When the surface dissociation step ScCl3* + * → ScCl2* + Cl* on Al/Sc-terminated Al3Sc(111) is calculated with rev-vdW-DF2, the TS Sc···Cl distance (bond cleavage) is 3.60 Å, the ν‡ (magnitude of the imaginary frequency, fixed slab) is 72 cm-1, the total net Bader charge of the adsorbed species in the TS geometry is -0.78 e and the change in forward activation energy on including zero-point energy is -0.01 eV.